DFT results

gaseous SnEtCl3, name: trichloro(ethyl)tin by ωB97M-V//ωB97X-D3(BJ) → cation relaxation energy (E_relaxed − E_neutral geometry) -0.83 eV, change in anion energy upon geometry optimization from the neutral structure -1.49 eV
gaseous TeOCl, name: chlorooxotellurium by ωB97M-V//ωB97X-D3(BJ) → cation relaxation energy (E_relaxed − E_neutral geometry) -0.11 eV
gaseous AlBr3(OMe2), name: tribromo(dimethyl ether)aluminium by ωB97M-V//ωB97X-D3(BJ) → cation relaxation energy (E_relaxed − E_neutral geometry) -0.73 eV
gaseous Te(SH), name: (sulfanyl)tellurium by ωB97M-V//ωB97X-D3(BJ) (remark: a ground state's spin is unsure) → cation relaxation energy (E_relaxed − E_neutral geometry) -0.01 eV
gaseous GaMe2(NH3), name: amminedimethylgallium by ωB97M-V//ωB97X-D3(BJ) → cation relaxation energy (E_relaxed − E_neutral geometry) -1.16 eV, anion ΔE_relax (neutral geometry → loosely bound fragments) -0.51 eV
gaseous NC4H8, name: the neutral radical of the pyrrolidino ligand by ωB97M-V//ωB97X-D3(BJ) → cation relaxation energy (E_rearranged − E_neutral geometry) -3.79 eV, change in anion energy upon geometry optimization from the neutral structure -0.36 eV
gaseous [CuH]2, name: copper monohydride dimer by ωB97M-V//ωB97X-D3(BJ) → cation relaxation energy (E_rearranged − E_neutral geometry) -0.45 eV, change in anion energy upon geometry optimization from the neutral structure -0.06 eV
gaseous CF3OH, name: trifluoromethanol by ωB97M-V//ωB97X-D3(BJ) → cation relaxation energy (E_relaxed − E_neutral geometry) -0.78 eV
gaseous AlPhCl, name: chloro(phenyl)aluminium by ωB97M-V//ωB97X-D3(BJ) → cation relaxation energy (E_relaxed − E_neutral geometry) -0.92 eV, change in anion energy upon geometry optimization from the neutral structure -0.45 eV
gaseous C3H6, name: propene by ωB97M-V//ωB97X-D3(BJ) → cation relaxation energy (E_relaxed − E_neutral geometry) -0.26 eV
gaseous PbOF, name: fluorooxolead by ωB97M-V//ωB97X-D3(BJ) (remark: a ground state's spin is unsure) → cation relaxation energy (E_relaxed − E_neutral geometry) -0.83 eV
gaseous TaS2, name: tantalum disulfide by ωB97M-V//ωB97X-D3(BJ) → cation relaxation energy (E_relaxed − E_neutral geometry) -0.06 eV
gaseous Cu(hfac), name: (hexafluoroacetylacetonato)copper by ωB97M-V//ωB97X-D3(BJ) → cation relaxation energy (E_relaxed − E_neutral geometry) -0.43 eV, change in anion energy upon geometry optimization from the neutral structure -0.50 eV
gaseous MnI2, name: manganese diiodide by ωB97M-V//ωB97X-D3(BJ) (remark: spin-contaminated) → cation relaxation energy (E_relaxed − E_neutral geometry) -0.22 eV
gaseous HOCH2CH2OH, name: ethylene glycol by ωB97M-V//ωB97X-D3(BJ) → cation relaxation energy (E_relaxed − E_neutral geometry) -0.96 eV
gaseous PtOF2, name: difluorooxoplatinum by ωB97M-V//ωB97X-D3(BJ) → cation relaxation energy (E_relaxed − E_neutral geometry) -0.78 eV, change in anion energy upon geometry optimization from the neutral structure -0.54 eV
gaseous Se(iPr), name: isopropylselenium by ωB97M-V//ωB97X-D3(BJ) → cation relaxation energy (E_relaxed − E_neutral geometry) -0.04 eV, change in anion energy upon geometry optimization from the neutral structure -0.05 eV
gaseous SnCl3(NEtMe), name: trichloro(ethylmethylamido)tin by ωB97M-V//ωB97X-D3(BJ) (remark: the ion is at best metastable) → cation relaxation energy (E_relaxed − E_neutral geometry) -0.68 eV
gaseous Zr(NH2)(NMe2), name: amido(dimethylamido)zirconium by ωB97M-V//ωB97X-D3(BJ) (remark: a ground state's spin is unsure; spin-contaminated; not a one-electron transition, so may not be a spectrum's first strong band) → cation relaxation energy (E_relaxed − E_neutral geometry) -0.17 eV
gaseous Mg(NH2), name: amidomagnesium by ωB97M-V//ωB97X-D3(BJ) → cation relaxation energy (E_relaxed − E_neutral geometry) -0.06 eV, change in anion energy upon geometry optimization from the neutral structure -0.04 eV
gaseous SiMe2(NC4H8), name: dimethyl(pyrrolidino)silicon by ωB97M-V//ωB97X-D3(BJ) → cation relaxation energy (E_relaxed − E_neutral geometry) -1.15 eV, change in anion energy upon geometry optimization from the neutral structure -0.58 eV
gaseous Pb(OH)2, name: dihydroxolead by ωB97M-V//ωB97X-D3(BJ) → cation relaxation energy (E_relaxed − E_neutral geometry) -0.57 eV, change in anion energy upon geometry optimization from the neutral structure -0.21 eV
gaseous B(SiCl3)Cl2, name: dichloro(trichlorosilyl)borane by ωB97M-V//ωB97X-D3(BJ) → cation relaxation energy (E_relaxed − E_neutral geometry) -0.77 eV, change in anion energy upon geometry optimization from the neutral structure -0.51 eV
gaseous ScCp2, name: bis(cyclopentadienyl)scandium by ωB97M-V//ωB97X-D3(BJ) → cation relaxation energy (E_relaxed − E_neutral geometry) -0.17 eV